DFT results

## am-InGaZnO₄, O atom (bonded to 1 In, 1 Ga and 2 Zn; 2.62 Å from the defect) at interstitial H (charge -1; as H on metal; nearest metals Zn at 1.7 Å, Ga at 1.8 Å, Zn at 2.7 Å, Ga at 2.9 Å and Zn at 3.0 Å)
r²SCAN results
remark: such values missed their lab check; a learned potential made the glass; usually not the lowest form at this charge
electric quadrupole coupling constant C_Q of the O-17 nucleus: 2.46 MHz
EFG asymmetry parameter η: 0.39

## amorphous In-Ga-Zn-O (In:Ga:Zn = 2:2:1), O atom (bonded to 1 In and 2 Ga; 3.62 Å from the defect) at interstitial H (charge +1; as a hydroxyl; nearest metals Ga at 2.3 Å, Zn at 2.5 Å, Zn at 2.9 Å, In at 3.0 Å and In at 3.1 Å)
HSE06 on r²SCAN geometries results
remark: such values missed their lab check; a learned potential made the glass; the sign means little, as η is near 1
electric quadrupole coupling constant C_Q of the O-17 nucleus: 4.24 MHz

## amorphous In-Ga-Zn-O (In:Ga:Zn = 1:3:2), O atom (bonded to 1 In, 2 Ga and 1 Zn; 3.75 Å from the defect) at an O vacancy holding one H (charge -1; as H on metal; the missing O was bonded to 2 In, 1 Ga and 1 Zn; nearest metals In at 2.0 Å, In at 2.2 Å, Ga at 2.2 Å, Zn at 2.3 Å and Ga at 3.5 Å)
r²SCAN results
remark: such values missed their lab check; a learned potential made the glass; metals trap two of the electrons, and in HSE06 such forms are almost never as stable as charge +1
electric quadrupole coupling constant C_Q of the O-17 nucleus: -2.43 MHz
EFG asymmetry parameter η: 0.70

## amorphous In-Ga-Zn oxide (In:Ga:Zn = 2:1:1), O atom (bonded to 1 In, 1 Ga and 2 Zn; 3.61 Å from the defect) at interstitial H (charge +1; as a hydroxyl; nearest metals Zn at 2.3 Å, Zn at 2.3 Å, In at 2.6 Å, Ga at 2.8 Å and In at 3.0 Å)
r²SCAN results
remark: such values missed their lab check; a learned potential made the glass
electric quadrupole coupling constant C_Q of the O-17 nucleus: -1.48 MHz
EFG asymmetry parameter η: 0.69

## amorphous In-Ga-Zn-O (In:Ga:Zn = 1:1:4), O atom (bonded to 4 Zn at 1.89 to 2.19 Å), defect-free, quenched sample 3
LAK on r²SCAN geometries results
remark: such values missed their lab check; a learned potential made the glass; the sign means little, as η is near 1
electric quadrupole coupling constant C_Q of the O-17 nucleus: -2.56 MHz

## amorphous In-Ga-Zn-O (In:Ga:Zn = 2:1:2), O atom (of a hydroxyl; neighbours Zn at 2.10 Å (which has 4 O), In at 2.19 Å (6 O), In at 2.19 Å (5 O); H at 0.995 Å; 0.99 Å from the defect) at interstitial H (charge -1; as a hydroxyl; nearest metals In at 2.6 Å, Zn at 2.7 Å, In at 2.7 Å, In at 2.7 Å and In at 2.8 Å)
HSE06 on r²SCAN geometries results
remark: such values missed their lab check; a learned potential made the glass; it may ionize in a larger cell; metals trap two of the electrons, and in HSE06 such forms are almost never as stable as charge +1; includes a lasting rearrangement of the glass
electric quadrupole coupling constant C_Q of the O-17 nucleus: -4.61 MHz
EFG asymmetry parameter η: 0.80

## amorphous In-Ga-Zn-O (In:Ga:Zn = 3:1:2), O atom (bonded to 1 In, 1 Ga and 2 Zn at 2.01 to 2.29 Å), defect-free, quenched sample 1
HSE06 on r²SCAN geometries results
remark: such values missed their lab check; a learned potential made the glass
electric quadrupole coupling constant C_Q of the O-17 nucleus: 2.13 MHz